Computed values

PBEsol gives BaSiTe3 (space group C2/m, #12) a formation energy per atom of -0.71 eV/atom.
PBEsol predicts that Pt5Sn (space group P-62m, #189) (remark: without LO-TO splitting) has a top zone-centre optical mode of 179 cm^-1.
r²SCAN+SOC predicts that InGaSbP (space group P4/nmm) (on the lattice of InGaSbAs) (remark: doubtful) has a DOS within ~0.2 eV of EF of 0.343 states/eV per atom.
rVV10 gives ordered Hf0.2Ti0.8S0.6Se1.4 (space group P3m1, #156) a lowest optical phonon frequency at Γ (imaginary shown as negative) of 14.71 cm^-1.